Simulation summary

Formula, Symmetry, Method, Formation energy [eV per atom]
HfCuAl, P-6m2, r2SCAN+rVV10+SOC, -0.38